First-principles data

Calculations on CuTlO$_2$ (No. 166) with DFT-r2SCAN yield a theoretical density of 8.15 g/cm3, an E$_{hull}$ (compound itself excluded from the hull) of 100 meV atom⁻¹, a cohesive energy of 3.57 eV/atom and a total DOS at the Fermi energy of 0.26 per eV per atom.
Calculations on IrInSr$_2$O$_6$ (No. 12) with DFT-r2SCAN yield a theoretical density of 7.31 g/cm3, an E$_{hull}$ (compound itself excluded from the hull) of 10 meV atom⁻¹ and a cohesive energy of 5.09 eV/atom.
Calculations on AuNiF$_6$ (No. 2) with r2SCAN+U yield a maximum on-site magnetic moment of 1.66 μB, a μ$_{0M}$ of 0.12 T and an E(lowest non-FM order) − E(FM) of 4 meV per magnetic atom.
Calculations on PdCs$_2$C$_2$ (No. 164) with DFT-r2SCAN yield a calculated energy band gap of 1.89 eV.